At the PBE0-D3(BJ)//ωB97X-D3(BJ) level, the gas-phase dissociative electron attachment e⁻ + HfEtCl3 → HfCl3 + C2H5⁻ (remark: not checked against measurements) shows a thermochemical reaction threshold ΔE(0 K) of 3.48 eV.
At the transition-state theory on HSE06-D3(BJ)//r2SCAN+rVV10 with a ωB97M-V cluster correction level, the etch step (*Si)SiHCl2 + H2O(g) → *SiH + SiHCl2(OH)(g) (H2O breaking the last Si-Si back bond) on H/Si(111) at a coverage of one H on every top-layer Si atom (simulation box with 1.15 nm² in-plane area) (remark: r2SCAN+rVV10 missed its lab check on barriers) shows a log10(r/s⁻¹) for barrier crossing per vacant site from the gas at 1 Torr and 25 °C of -21.1, a log10(r/s⁻¹) for barrier crossing per vacant site from the gas at 1 Torr and 250 °C of -11.0, a log10(r/s⁻¹) for barrier crossing per vacant site from the gas at 1 Torr and 600 °C of -5.5, a log₁₀[k(25 °C)/s⁻¹] for reaction from the adsorbed complex of -15.2 and a log₁₀[k(250 °C)/s⁻¹] for reaction from the adsorbed complex of -4.2.
According to PBEsol at r2SCAN's lattice, a defect pair of Si-site C and N-site C in β-silicon nitride (charge 0, Cs symmetry, local vibrational mode: the highest of 3, in a phonon gap) (remark: its lab check passed, but had no case like this; may lie within the host's longitudinal optical band) has a harmonic vibrational frequency of 796 1/cm.
At the CCSD(T)//ωB97X-D3(BJ) level, dissociative electron capture by gaseous HfHF₂ to give HfHF + F⁻ (remark: not checked against measurements) shows a thermochemical reaction threshold ΔE(0 K) of 3.62 eV.
According to HSE06 on r2SCAN geometries, 4H-SiC:P (P63mc, [P] = 1.3×10²¹ cm⁻³, 2.78% of C sites) (periodic neutral impurity centers of 3m symmetry, hexagonal site with a first shell of 4 Si, pristine r2SCAN lattice vectors, non-SOC calculation) (remark: not checked against measurements; another form is close in energy, and other methods may prefer it) has a free-electron count per dopant of 1.
At the PBE0-D3(BJ)//ωB97X-D3(BJ) level, gaseous N2O (name: nitrous oxide) shows a vertical ionization potential of 12.84 eV and an AIE of 12.77 eV.
At the r2SCAN-D4//ωB97X-D3(BJ) level, gaseous NbO(NH2)2⁻ (singlet, anion of: diamidooxoniobium) shows a S–T gap E_triplet − E_singlet (without ZPVE) of 0.30 eV.
According to HSE06 on r2SCAN geometries, a Zn atom (bonded to 4 O; to 5 O without the defect; 3.35 Å from the defect) at interstitial H (charge -1; as a hydroxyl; nearest metals Ga at 2.2 Å, Zn at 2.4 Å, In at 2.7 Å, Ga at 2.8 Å and Zn at 2.9 Å) in a-InGaZnO₄ at a low density of 5.53 g/cm³ (remark: such values missed their lab check; a learned potential made the glass; metals trap two of the electrons, and in HSE06 such forms are almost never as stable as charge +1; includes a lasting rearrangement of the glass) has a ⁶⁷Zn NMR quadrupolar coupling parameter C_Q of 12.7 MHz.